DFT results

| Compound | Symmetry | Functional | Density of states within about 0.2 eV of the Fermi energy [states/eV per atom] |
|---|---|---|---|
| ScTi3 | P63/mmc | DFT-PBEsol | 0.995 |